| Formula | Case | Functional | Remark | Result |
|---|---|---|---|---|
| non-polar orthorhombic (Pbcn) Hf0.5Zr0.5O2 with N on 1.56% of the anion sites and F on 1.56% of the anion sites | fully relaxed Hf16Zr16O62NF supercell, one special quasi-random structure | r2SCAN+rVV10 | - | mean Bader charge of Hf 2.73 e; mean Bader charge of Zr 2.70 e; mean Bader charge of O -1.36 e; mean Bader charge of N -1.71 e; mean Bader charge of F -0.83 e |
| 4H-carborundum | nearest-neighbor Mg(Si)–F(i) pair, 4H polytype, charge -1, C1 but nearly Cs symmetry, local vibrational mode: the 3rd highest of 6 found about its light atoms, mostly of atoms other than the defect's F and Mg | RPBE at r2SCAN's lattice | the structure changed as it relaxed; further local modes may be missing; may lie within the host's longitudinal optical band | harmonic wavenumber 969 cm-1 |
| gaseous FeI2(CO) | name: carbonyldiiodoiron | binary-encounter-Bethe (BEB) theory on G0W0 levels//ωB97X-D3(BJ) | not checked against measurements | electron-impact ionization rate coefficient (Maxwellian electrons, kT = 2 eV) 8.9e-16 m³/s; electron-impact ionization rate coefficient (Maxwellian electrons, kT = 3 eV) 6.2e-15 m³/s; electron-impact ionization rate coefficient (Maxwellian electrons, kT = 5 eV) 3.4e-14 m³/s; electron-impact ionization rate coefficient (Maxwellian electrons, kT = 10 eV) 1.5e-13 m³/s |
| aqueous cleavage of the Si-O bond of Si(OH)3-OPO(OH)2 (a cluster model of phosphosilicate glass) by HF with H3PO4 | microsolvated by 3 additional H2O, c(preassociated etchant) = 1 mol/L, associative path | LC-ωPBE-D3(BJ)/SMD//B3LYP-D4 | this method missed its lab check | Gibbs energy barrier at 25 °C (largest rise from the reactants or any minimum reached first) 42.9 kJ/mol; log10 of the Eyring rate per bond in s⁻¹ (25 °C, 1 mol/L of preassociated etchant) 5.3 |